Simulation summary

[MACE-MPA-0 (machine-learned potential)] LaRuPd2Al4 intermetallic [R-3m], neutral interstitial Al, 32-atom cell, μi = μi(pure element): defect formation enthalpy ΔHf = -0.05 eV
[GGA-PBEsol] ZrTaAg intermetallic [P4/nmm] (remark: without LO-TO splitting): ω_max(Γ) = 185 cm^-1